Co2PtPd (P4/mmm), (110) slab, t_film = 9.3 Å by PBEsol => total magnetic moment per atom 1.16 μB per atom
Co2PtNi4 (Imm2), (100) slab, t_film = 6.3 Å by PBEsol => total magnetic moment per atom 1.00 μB per atom
MnRh5In4 (P4/mmm), (110) slab, t_film = 8.9 Å by optB88-vdW => total magnetic moment per atom 0.41 μB per atom
CoRhF6 (R-3), (11-20) slab, t_film = 7.4 Å by HSE06 => total magnetic moment per atom 0.50 μB per atom
HfCrRuAl (F-43m), (110) surface, 11.0 Å film by r2SCAN => total magnetic moment per atom 0.81 μB per atom
Ni2Cu (I41/amd), (001) slab, t_film = 5.2 Å by HISS (remark: doubtful) => total magnetic moment per atom 0.61 μB per atom
U4ReOsAl6 (P-3m1) by PBEsol (remark: doubtful: the cells may differ in a second way, such as a distortion that only some of them made, so their differences needn't come from the stated change) => total magnetic moment per atom 0.68 μB per atom
MnCo8 (I4/mmm), (001) slab, t_film = 5.2 Å by PBEsol => total magnetic moment per atom 1.96 μB per atom
TaFeGe (P63mc), (11-20) surface, 4.1 Å film by PBEsol => total magnetic moment per atom 0.26 μB per atom
InMnF3 (Ama2), (100) surface, 6.1 Å film by HSEsol (remark: not the ground state) => total magnetic moment per atom 1.00 μB per atom
VNbO4 (Pbcn), (010) slab, t_film = 11.5 Å by r2SCAN => total magnetic moment per atom 0.33 μB per atom
ZnVO3 (P-1), (001) surface, 19.9 Å film by r2SCAN => total magnetic moment per atom 0.20 μB per atom